We ran PBEsol on r²SCAN+rVV10 geometries on a shorted capacitor of polar (Pca21) Hf0.5Zr0.5O2 (001) between Si-ended CoSi2(001) electrodes (8 cation planes thick, ordered alloy, fluorite-type CoSi2 strained to fit the film, abrupt single-domain model, polarization counted from cubic fluorite, with 1/2 O added for each outermost cation at its top interface, polarized toward the top interface) (remark: not checked against measurements; the electrode is strained by up to 5.1%; includes any change in the interface's reconstruction) and found that its uncorrected reaction energy for adding oxygen to the stoichiometric interface from O2 at 0 K is -3.74 eV per O added.
When an H atom (neighbours Zn at 1.69 Å (which has 3 O), Zn at 1.75 Å (4 O); nearest O at 2.57 and 2.82 Å) at an O vacancy with one H 4.7 Å away (charge 0; as H on metal; the missing O was bonded to 1 In and 2 Zn; the metals nearest to the vacant site are In at 1.6 Å, Zn at 2.2 Å, Zn at 2.4 Å, Zn at 3.1 Å and Ga at 3.4 Å) in non-crystalline In–Ga–Zn oxide with [In]:[Ga]:[Zn] = 1:1:2 is calculated with r2SCAN (remark: a learned potential made the glass; it may ionize in a larger cell; this form is never the stable one in HSE06), the integrated s spin density within the atom's PAW sphere is 0.004 electrons.